DFT results

## hexagonal ordered W$_{0.75}$Mo$_{0.25}$S$_{2}$ (P$\bar{6}$m2, No. 187), substitutional scandium impurity at the molybdenum site, substitution level 1/4
r2SCAN+D3(BJ)-ATM results
remark: doubtful: the moment doesn't fit the electron count, so bands are partly filled on this k-mesh
net spin moment of the cell: 1.982 μB
largest spin moment on one atom: 0.336 μB

## trigonal ordered Mg$_{0.25}$Zn$_{0.75}$S$_{0.75}$Te$_{0.25}$ (P3m1, No. 156), substitutional phosphorus impurity at the tellurium site, substitution level 1/4
r2SCAN+D3(BJ)-ATM results
remark: doubtful: the moment doesn't fit the electron count, so bands are partly filled on this k-mesh
net spin moment of the cell: 0.556 μB
largest spin moment on one atom: 0.079 μB

## orthorhombic ordered Ba$_{0.5}$Sr$_{0.5}$HfO$_{3}$ (Cmmm, No. 65), substitutional iron impurity at the hafnium site, with 25% iron
r²SCAN results
net spin moment of the cell: 4 μB
largest spin moment on one atom: 3.377 μB

## trigonal ordered GaTe$_{0.25}$Se$_{0.75}$ (P3m1, No. 156), substitutional arsenic impurity at the selenium site (site 2 of 3), with 8.33% arsenic
DFT-LDA results
remark: doubtful
net spin moment of the cell: 0.000 μB
largest spin moment on one atom: 0.000 μB

## cubic MnCr$_{2}$O$_{4}$ (manganese chromite) (F$\bar{4}$3m, No. 216), neutral manganese vacancy (site 2 of 2), 28 atoms per supercell
r²SCAN results
net spin moment of the cell: 27 μB
largest spin moment on one atom: 3.911 μB

## trigonal Cd$_{3}$S$_{2}$Se (P3m1, No. 156), substitutional arsenic impurity at the selenium site (site 2 of 2), with 25% arsenic
GGA-PBE results
remark: doubtful
net spin moment of the cell: 0.211 μB
largest spin moment on one atom: 0.192 μB

## rhombohedral LaCr$_{2}$BO$_{6}$ (R32, No. 155), neutral chromium-on-lanthanum antisite defect, 40 atoms per supercell
WC results
net spin moment of the cell: 3 μB
largest spin moment on one atom: 2.115 μB

## In3Al2NAs4 (Cm), Pb substituting for Al (site 2 of 2), 1 in 6
HSE06+D3(BJ) results
remark: doubtful
net spin moment of the cell: 0.500 μB
largest spin moment on one atom: 0.055 μB